Simulation summary

According to harmonic transition-state theory on rev-vdW-DF2, the reaction CH3CH2C* → CH3CHC* + H* on Ir(211) (remark: this method missed its lab check on barriers) has a log₁₀ of the forward rate constant k_f (s⁻¹) at 200 °C of 8.8, a log₁₀ of the forward rate constant k_f (s⁻¹) at 300 °C of 9.5, a log₁₀ of the forward rate constant k_f (s⁻¹) at 400 °C of 9.9 and a log10(k_rev/s⁻¹) at 300 °C, per site at unit coverages of 6.4.